Computed values

- an O vacancy with added 2 H near the interface of amorphous HfO2 on amorphous In2O3, 0.0 Å into the amorphous HfO2 from interface 1: HSE06 (remark: one site in one model; one charge is only metastable; the glass itself may hold the carrier; the passivant doesn't stay bonded at the defect; a nearby site is lower; a lower state of another sort isn't counted; its depth differs with its charge; this method missed its lab check) transition level above valence band of amorphous In2O3 (+4/+2) 2.46 eV